{"compound": "Pt₆Ga₂Al₇", "space_group": "R3̄", "method": "LDA", "magnetization M [μB per atom]": 0.00}
{"compound": "CrCO3", "space_group": "C2/c", "method": "r2SCAN+U", "magnetization M [μB per atom]": 0.00}
{"compound": "PdPtI₄", "space_group": "C2/c", "method": "HSE06+D3", "magnetization M [μB per atom]": 0.00}
{"compound": "BaCaBe₄N₄", "space_group": "P4/nbm", "method": "r2SCAN+rVV10", "magnetization M [μB per atom]": 0.00}
{"compound": "Na2BeAs2", "space_group": "P-421m", "method": "HSEsol", "magnetization M [μB per atom]": 0.00}
{"compound": "Mn₂(PO₄)(OH)·5H₂O", "space_group": "P1", "method": "r2SCAN+U+rVV10", "magnetization M [μB per atom]": 0.00}
{"compound": "fluorite-type PtGa₂", "method": "GGA-PBEsol", "magnetization M [μB per atom]": 0.00}
{"compound": "YbRe₂", "space_group": "P6₃/mmc", "method": "r²SCAN", "magnetization M [μB per atom]": 0.00}
{"compound": "cesium hexafluorobismuthate (CsBiF₆)", "space_group": "R3̄", "method": "PBE0", "magnetization M [μB per atom]": 0.00}
{"compound": "NaTlBi2", "space_group": "P4/mmm", "method": "r²SCAN", "magnetization M [μB per atom]": 0.00}
{"compound": "gallium oxybromide (GaOBr)", "space_group": "Pca2₁", "method": "r2SCAN+D4", "magnetization M [μB per atom]": 0.00}
{"compound": "RbAlO2", "space_group": "I-42d", "method": "GGA-PBE", "magnetization M [μB per atom]": 0.00}